DFT results

Q: What does LAK with a full core hole on r2SCAN geometries give for an O atom (of a hydroxyl; neighbours Ga at 1.89 Å (which has 4 O), Zn at 2.02 Å (4 O), Zn at 2.20 Å (5 O); H at 1.007 Å; 1.01 Å from the defect) at interstitial H (charge +1; as a hydroxyl; nearest metals Ga at 2.4 Å, Zn at 2.5 Å, Zn at 2.5 Å, Ga at 2.6 Å and Ga at 2.8 Å) in amorphous gallium-zinc oxide (5:1 Ga:Zn) (convolved with a 1 eV broadening function, energies calibrated on the observed peak of ZnO) (remark: not checked against measurements; a learned potential made the glass)?
A: The peak absorption cross section at the oxygen K edge (1st peak out of 3) is 0.95 Mb, the X-ray absorption cross-section σ at the 2nd of 3 O K-edge peaks is 1.33 Mb and the O K-edge XANES peak cross-section (peak 3 of 3) is 1.40 Mb.

Task: estimate the LAK with a full core hole on r2SCAN geometries result for an O atom (neighbours Ga at 1.83 Å (which has 4 O), Ga at 1.90 Å (4 O), Zn at 1.98 Å (4 O); 3.75 Å from the defect) at an O vacancy (charge 0; the missing O was bonded to 2 Ga and 2 Zn; nearest metals Ga at 1.2 Å, Ga at 1.6 Å, Zn at 2.4 Å, Zn at 2.4 Å and Zn at 3.4 Å) in amorphous Ga-Zn oxide (Ga:Zn = 1:1) (1 eV broadening, energy scale calibrated to ZnO's measured peak) (remark: not checked against measurements; a learned potential made the glass).
Answer: peak absorption cross section at the oxygen K edge (1st peak out of 3) 0.94 Mb, X-ray absorption cross-section σ at the 2nd of 3 O K-edge peaks 1.05 Mb and O K-edge XANES peak cross-section (peak 3 of 3) 0.41 Mb

Task: estimate the LAK with a full core hole on r2SCAN geometries result for an O atom (neighbours Zn at 1.99 Å (which has 4 O), In at 2.11 Å (6 O), In at 2.12 Å (5 O); 3.23 Å from the defect) at an O vacancy (charge 0; the missing O was bonded to 3 In and 1 Zn; nearest metals In at 2.0 Å, In at 2.2 Å, In at 2.5 Å, Zn at 3.3 Å and In at 3.5 Å) in amorphous indium-zinc oxide (5:1 In:Zn) (convolved with a 1 eV broadening function, energies calibrated on the observed peak of ZnO) (remark: not checked against measurements; a learned potential made the glass; it may ionize in a larger cell).
Answer: peak absorption cross section at the oxygen K edge (1st peak out of 4) 1.16 Mb, X-ray absorption cross-section σ at the 2nd of 4 O K-edge peaks 0.65 Mb, O K-edge XANES peak cross-section (peak 3 of 4) 0.57 Mb and peak absorption cross section σ_peak at the oxygen K edge (4th peak out of 4) 0.46 Mb

Q: What does LAK with a full core hole on r2SCAN geometries give for an O atom (neighbours Zn at 2.16 Å (which has 4 O), In at 2.26 Å (6 O), In at 2.32 Å (6 O), In at 2.32 Å (6 O)) in amorphous indium-zinc oxide (2:1 In:Zn) (undefected host, quenched structure no. 6, broadening width 1 eV, energies corrected to reproduce the experimental peak in ZnO) (remark: not checked against measurements; a learned potential made the glass)?
A: The peak absorption cross section at the oxygen K edge (1st peak out of 4) is 1.03 Mb, the X-ray absorption cross-section σ at the 2nd of 4 O K-edge peaks is 0.72 Mb, the O K-edge XANES peak cross-section (peak 3 of 4) is 0.35 Mb and the peak absorption cross section σ_peak at the oxygen K edge (4th peak out of 4) is 0.34 Mb.

Q: What does r2SCAN with a full core hole give for an O atom (neighbours Zn at 1.99 Å (which has 4 O), Zn at 2.02 Å (4 O), Zn at 2.05 Å (4 O), Zn at 2.20 Å (4 O)) in amorphous indium-zinc oxide (1:5 In:Zn) (undefected host, quenched structure no. 5, broadening width 1 eV, energies corrected to reproduce the experimental peak in ZnO) (remark: not checked against measurements; a learned potential made the glass)?
A: The peak absorption cross section at the oxygen K edge (1st peak out of 3) is 1.05 Mb, the X-ray absorption cross-section σ at the 2nd of 3 O K-edge peaks is 1.09 Mb and the O K-edge XANES peak cross-section (peak 3 of 3) is 0.48 Mb.

Task: estimate the r2SCAN with a full core hole result for an O atom (of a hydroxyl; neighbours Ga at 1.88 Å (which has 4 O), Ga at 1.96 Å (5 O); H at 0.982 Å; 0.98 Å from the defect) at interstitial H (charge +1; as a hydroxyl; nearest metals Ga at 2.5 Å, Ga at 2.5 Å, Ga at 2.7 Å, Ga at 2.9 Å and Ga at 3.1 Å) in amorphous Ga2O3 (convolved with a 1 eV broadening function, energies calibrated on the observed peak of ZnO) (remark: not checked against measurements; a learned potential made the glass).
Answer: peak absorption cross section at the oxygen K edge (1st peak out of 4) 1.03 Mb, X-ray absorption cross-section σ at the 2nd of 4 O K-edge peaks 1.21 Mb, O K-edge XANES peak cross-section (peak 3 of 4) 0.56 Mb and peak absorption cross section σ_peak at the oxygen K edge (4th peak out of 4) 0.55 Mb

Q: What does LAK with a full core hole on r2SCAN geometries give for an O atom (neighbours Zn at 1.84 Å (which has 4 O), Zn at 1.98 Å (4 O), Zn at 1.99 Å (4 O), Zn at 2.09 Å (4 O)) in amorphous gallium-zinc oxide (1:5 Ga:Zn) (undefected host, quenched structure no. 5, broadening width 1 eV, energies corrected to reproduce the experimental peak in ZnO) (remark: not checked against measurements; a learned potential made the glass)?
A: The peak absorption cross section at the oxygen K edge (1st peak out of 3) is 1.07 Mb, the X-ray absorption cross-section σ at the 2nd of 3 O K-edge peaks is 0.62 Mb and the O K-edge XANES peak cross-section (peak 3 of 3) is 0.43 Mb.

Q: What does r2SCAN with half a core hole give for an O atom (neighbours In at 1.99 Å (which has 4 O), In at 2.02 Å (5 O), Ga at 2.05 Å (5 O); 2.85 Å from the defect) at an O vacancy (charge +2; the missing O was bonded to 1 In and 2 Ga; nearest metals Ga at 2.4 Å, In at 2.5 Å, Ga at 2.5 Å, In at 3.1 Å and Ga at 3.6 Å) in amorphous indium-gallium oxide (1:2 In:Ga) (convolved with a 1 eV broadening function, energies calibrated on the observed peak of ZnO) (remark: not checked against measurements; a learned potential made the glass; includes a lasting rearrangement of the glass)?
A: The peak absorption cross section at the oxygen K edge (1st peak out of 4) is 0.73 Mb, the X-ray absorption cross-section σ at the 2nd of 4 O K-edge peaks is 0.67 Mb, the O K-edge XANES peak cross-section (peak 3 of 4) is 0.70 Mb and the peak absorption cross section σ_peak at the oxygen K edge (4th peak out of 4) is 0.77 Mb.

Q: What does LAK with a full core hole on r2SCAN geometries give for an O atom (neighbours Ga at 1.81 Å (which has 4 O), Zn at 2.03 Å (4 O), In at 2.07 Å (5 O)) in amorphous phase of In-Ga-Zn-O with 2:1:3 cation stoichiometry (undefected host, quenched structure no. 7, broadening width 1 eV, energies corrected to reproduce the experimental peak in ZnO) (remark: not checked against measurements; a learned potential made the glass)?
A: The peak absorption cross section at the oxygen K edge (1st peak out of 3) is 0.64 Mb, the X-ray absorption cross-section σ at the 2nd of 3 O K-edge peaks is 0.97 Mb and the O K-edge XANES peak cross-section (peak 3 of 3) is 0.72 Mb.

Q: What does r2SCAN with half a core hole give for an O atom (of a hydroxyl; neighbours In at 2.13 Å (which has 6 O), Ga at 2.20 Å (5 O), In at 2.25 Å (6 O); H at 0.974 Å; 0.97 Å from the defect) at interstitial H (charge +1; as a hydroxyl; nearest metals Ga at 2.2 Å, In at 2.6 Å, In at 2.6 Å, In at 2.7 Å and In at 2.7 Å) in amorphous indium-gallium oxide (3:1 In:Ga) (convolved with a 1 eV broadening function, energies calibrated on the observed peak of ZnO) (remark: not checked against measurements; a learned potential made the glass)?
A: The peak absorption cross section at the oxygen K edge (1st peak out of 5) is 1.17 Mb, the X-ray absorption cross-section σ at the 2nd of 5 O K-edge peaks is 0.84 Mb, the O K-edge XANES peak cross-section (peak 3 of 5) is 0.83 Mb, the peak absorption cross section σ_peak at the oxygen K edge (4th peak out of 5) is 0.89 Mb and the peak absorption cross section σ_peak at the oxygen K edge (5th peak out of 5) is 0.64 Mb.

Task: estimate the r2SCAN with half a core hole result for an O atom (neighbours Ga at 1.90 Å (which has 5 O), Ga at 1.98 Å (4 O), In at 2.11 Å (5 O), Zn at 2.20 Å (5 O); 2.47 Å from the defect) at an O vacancy (charge 0; the missing O was bonded to 2 In and 2 Ga; nearest metals Ga at 1.6 Å, In at 1.8 Å, In at 2.5 Å, Ga at 2.8 Å and Zn at 2.9 Å) in amorphous phase of In-Ga-Zn-O with 2:3:1 cation stoichiometry (convolved with a 1 eV broadening function, energies calibrated on the observed peak of ZnO) (remark: not checked against measurements; a learned potential made the glass).
Answer: peak absorption cross section at the oxygen K edge (1st peak out of 4) 1.16 Mb, X-ray absorption cross-section σ at the 2nd of 4 O K-edge peaks 1.00 Mb, O K-edge XANES peak cross-section (peak 3 of 4) 1.07 Mb and peak absorption cross section σ_peak at the oxygen K edge (4th peak out of 4) 0.38 Mb

Task: estimate the r2SCAN with a full core hole result for an O atom (neighbours Ga at 1.93 Å (which has 4 O), Ga at 1.93 Å (4 O), Zn at 1.99 Å (4 O), Zn at 2.16 Å (4 O); 1.76 Å from the defect) at an O vacancy (charge +2; the missing O was bonded to 1 In, 1 Ga and 2 Zn; nearest metals Ga at 2.0 Å, Zn at 2.1 Å, Zn at 2.5 Å, In at 2.7 Å and Ga at 3.5 Å) in amorphous phase of In-Ga-Zn-O with 1:3:2 cation stoichiometry (convolved with a 1 eV broadening function, energies calibrated on the observed peak of ZnO) (remark: not checked against measurements; a learned potential made the glass; includes a lasting rearrangement of the glass).
Answer: peak absorption cross section at the oxygen K edge (1st peak out of 3) 1.78 Mb, X-ray absorption cross-section σ at the 2nd of 3 O K-edge peaks 0.70 Mb and O K-edge XANES peak cross-section (peak 3 of 3) 0.44 Mb

Q: What does r2SCAN with a full core hole give for an O atom (of a hydroxyl; neighbours Zn at 1.90 Å (which has 4 O), Zn at 2.06 Å (4 O), In at 2.32 Å (6 O); H at 1.008 Å; 1.01 Å from the defect) at interstitial H (charge +1; as a hydroxyl; nearest metals Zn at 2.4 Å, Zn at 2.6 Å, Zn at 2.8 Å, Ga at 2.9 Å and In at 3.0 Å) in amorphous phase of In-Ga-Zn-O with 1:1:2 cation stoichiometry (convolved with a 1 eV broadening function, energies calibrated on the observed peak of ZnO) (remark: not checked against measurements; a learned potential made the glass; includes a lasting rearrangement of the glass)?
A: The peak absorption cross section at the oxygen K edge (1st peak out of 4) is 1.04 Mb, the X-ray absorption cross-section σ at the 2nd of 4 O K-edge peaks is 1.44 Mb, the O K-edge XANES peak cross-section (peak 3 of 4) is 0.59 Mb and the peak absorption cross section σ_peak at the oxygen K edge (4th peak out of 4) is 0.44 Mb.

Q: What does r2SCAN with a full core hole give for an O atom (neighbours Ga at 1.93 Å (which has 3 O), In at 2.06 Å (5 O), In at 2.08 Å (4 O); 2.99 Å from the defect) at an O vacancy (charge 0; the missing O was bonded to 1 In, 1 Ga and 1 Zn; nearest metals Ga at 1.7 Å, Zn at 1.8 Å, Zn at 2.6 Å, In at 2.9 Å and Ga at 3.7 Å) in amorphous phase of In-Ga-Zn-O with 2:1:2 cation stoichiometry (convolved with a 1 eV broadening function, energies calibrated on the observed peak of ZnO) (remark: not checked against measurements; a learned potential made the glass)?
A: The peak absorption cross section at the oxygen K edge (1st peak out of 2) is 0.96 Mb and the X-ray absorption cross-section σ at the 2nd of 2 O K-edge peaks is 0.67 Mb.

Q: What does r2SCAN with half a core hole give for an O atom (neighbours In at 2.15 Å (which has 5 O), In at 2.17 Å (5 O), In at 2.27 Å (6 O), In at 2.38 Å (6 O); 2.65 Å from the defect) at an O vacancy (charge +2; the missing O was bonded to 4 In; nearest metals In at 2.2 Å, In at 2.4 Å, In at 2.5 Å, In at 2.8 Å and Zn at 3.3 Å) in amorphous phase of In-Ga-Zn-O with 3:1:1 cation stoichiometry (convolved with a 1 eV broadening function, energies calibrated on the observed peak of ZnO) (remark: not checked against measurements; a learned potential made the glass; includes a lasting rearrangement of the glass)?
A: The peak absorption cross section at the oxygen K edge (1st peak out of 2) is 1.42 Mb and the X-ray absorption cross-section σ at the 2nd of 2 O K-edge peaks is 0.87 Mb.

Task: estimate the LAK with a full core hole on r2SCAN geometries result for an O atom (neighbours Ga at 1.84 Å (which has 4 O), Ga at 1.86 Å (4 O), Zn at 2.01 Å (4 O); 2.18 Å from the defect) at an O vacancy (charge +2; the missing O was bonded to 2 Ga and 1 Zn; nearest metals Ga at 2.0 Å, Ga at 2.3 Å, Ga at 2.6 Å, Zn at 2.7 Å and In at 3.4 Å) in amorphous phase of In-Ga-Zn-O with 1:4:1 cation stoichiometry (convolved with a 1 eV broadening function, energies calibrated on the observed peak of ZnO) (remark: not checked against measurements; a learned potential made the glass; includes a lasting rearrangement of the glass).
Answer: peak absorption cross section at the oxygen K edge (1st peak out of 2) 1.16 Mb and X-ray absorption cross-section σ at the 2nd of 2 O K-edge peaks 0.88 Mb

Task: estimate the r2SCAN with a full core hole result for an O atom (neighbours Zn at 1.92 Å (which has 4 O), Zn at 1.92 Å (4 O), Zn at 1.96 Å (4 O), In at 2.15 Å (6 O); 2.64 Å from the defect) at an O vacancy (charge +2; the missing O was bonded to 1 Ga and 2 Zn; nearest metals Zn at 2.3 Å, Zn at 2.4 Å, Ga at 2.5 Å, Zn at 2.9 Å and Ga at 3.0 Å) in amorphous phase of In-Ga-Zn-O with 1:3:6 cation stoichiometry (convolved with a 1 eV broadening function, energies calibrated on the observed peak of ZnO) (remark: not checked against measurements; a learned potential made the glass).
Answer: peak absorption cross section at the oxygen K edge (1st peak out of 3) 0.68 Mb, X-ray absorption cross-section σ at the 2nd of 3 O K-edge peaks 1.05 Mb and O K-edge XANES peak cross-section (peak 3 of 3) 0.88 Mb

Task: estimate the r2SCAN with a full core hole result for an O atom (of a hydroxyl; neighbours Ga at 1.95 Å (which has 4 O), Zn at 1.98 Å (4 O); H at 1.002 Å; 1.0 Å from the defect) at interstitial H (charge +1; as a hydroxyl; nearest metals Ga at 2.3 Å, Zn at 2.3 Å, Zn at 2.7 Å, Ga at 2.8 Å and In at 3.0 Å) in low-density non-crystalline InGaZnO4 (mass density 5.53 g/cm³) (convolved with a 1 eV broadening function, energies calibrated on the observed peak of ZnO) (remark: not checked against measurements; a learned potential made the glass).
Answer: peak absorption cross section at the oxygen K edge (1st peak out of 2) 1.35 Mb and X-ray absorption cross-section σ at the 2nd of 2 O K-edge peaks 1.49 Mb

Q: What does r2SCAN with a full core hole give for an O atom (neighbours Ga at 1.87 Å (which has 4 O), Ga at 1.89 Å (4 O), Ga at 1.92 Å (5 O)) in amorphous gallium-zinc oxide (2:1 Ga:Zn) (undefected host, quenched structure no. 6, broadening width 1 eV, energies corrected to reproduce the experimental peak in ZnO) (remark: not checked against measurements; a learned potential made the glass)?
A: The peak absorption cross section at the oxygen K edge (1st peak out of 2) is 1.25 Mb and the X-ray absorption cross-section σ at the 2nd of 2 O K-edge peaks is 0.76 Mb.

Q: What does r2SCAN with a full core hole give for an O atom (neighbours Zn at 1.93 Å (which has 4 O), Zn at 1.98 Å (4 O), In at 2.02 Å (5 O), Zn at 2.18 Å (5 O)) in amorphous indium-zinc oxide (1:2 In:Zn) (undefected host, quenched structure no. 5, broadening width 1 eV, energies corrected to reproduce the experimental peak in ZnO) (remark: not checked against measurements; a learned potential made the glass)?
A: The peak absorption cross section at the oxygen K edge (1st peak out of 2) is 0.93 Mb and the X-ray absorption cross-section σ at the 2nd of 2 O K-edge peaks is 0.80 Mb.

Q: What does r2SCAN with half a core hole give for an O atom (neighbours Zn at 2.06 Å (which has 3 O), In at 2.12 Å (5 O), In at 2.17 Å (5 O), In at 2.33 Å (6 O); 2.72 Å from the defect) at an O vacancy (charge 0; the missing O was bonded to 1 In and 3 Zn; nearest metals Zn at 1.6 Å, Zn at 1.8 Å, Zn at 1.8 Å, In at 2.6 Å and Zn at 3.1 Å) in amorphous In-Zn oxide (In:Zn = 1:3) (1 eV broadening, energy scale calibrated to ZnO's measured peak) (remark: not checked against measurements; a learned potential made the glass)?
A: The peak absorption cross section at the oxygen K edge (1st peak out of 2) is 1.38 Mb and the X-ray absorption cross-section σ at the 2nd of 2 O K-edge peaks is 0.81 Mb.

Task: estimate the r2SCAN with a full core hole result for an O atom (neighbours Ga at 1.84 Å (which has 4 O), Ga at 1.90 Å (5 O), Ga at 2.00 Å (5 O)) in amorphous indium-gallium oxide (1:5 In:Ga) (undefected host, quenched structure no. 2, broadening width 1 eV, energies corrected to reproduce the experimental peak in ZnO) (remark: not checked against measurements; a learned potential made the glass).
Answer: peak absorption cross section at the oxygen K edge (1st peak out of 2) 1.36 Mb and X-ray absorption cross-section σ at the 2nd of 2 O K-edge peaks 0.89 Mb

Task: estimate the r2SCAN with a full core hole result for the mean spectrum of 8 random O atoms in amorphous Ga-Zn oxide (Ga:Zn = 1:2) (defect-free, quenched sample 4, 1 eV broadening, energy scale calibrated to ZnO's measured peak) (remark: not checked against measurements; a learned potential made the glass).
Answer: cross-section at the top of the only O K-edge NEXAFS peak 1.05 Mb

Task: estimate the r2SCAN with a full core hole result for an O atom (neighbours In at 2.00 Å (which has 5 O), In at 2.12 Å (5 O), In at 2.15 Å (6 O)) in amorphous phase of In-Ga-Zn-O with 4:1:1 cation stoichiometry (undefected host, quenched structure no. 6, broadening width 1 eV, energies corrected to reproduce the experimental peak in ZnO) (remark: not checked against measurements; a learned potential made the glass).
Answer: peak absorption cross section at the oxygen K edge (1st peak out of 4) 0.79 Mb, X-ray absorption cross-section σ at the 2nd of 4 O K-edge peaks 0.63 Mb, O K-edge XANES peak cross-section (peak 3 of 4) 0.87 Mb and peak absorption cross section σ_peak at the oxygen K edge (4th peak out of 4) 0.51 Mb